First-principles data

| Crystal | Symmetry | System | Functional | Remark | Result |
|---|---|---|---|---|---|
| β-Ga2O3 | C2/m | interstitial C, net spin 1 μB at charge -1 and 0 μB at charge -2 | r²SCAN | the host also self-traps holes; such values missed their lab check | full width at half maximum of the emission band at 0 K for hole capture at charge -2 0.52 eV |
| zinc-blende SiGe | F-43m | Cd on Si's site, an ordered alloy, net spin 2 μB at charge 0 and 1 μB at charge -1 | r²SCAN | the spin is unsure; less sure for a partly filled level; such values missed their lab check | full width at half maximum of the emission band at 0 K for hole capture at charge -1 0.06 eV |